Q: What does DFT-PBEsol give for a (010) slab of Ti2Ru (Cmcm, No. 63) (6.6 Å film)?
A: The surface energy per unit area is 2.62 J/m^2.

Task: estimate the DFT-HSE06 result for a (0001) slab of Sc4Pd2Al (R-3m, No. 166) (7.3 Å film) (remark: doubtful: it includes the strain energy of another functional's geometry).
Answer: surface energy per unit area 0.98 J/m^2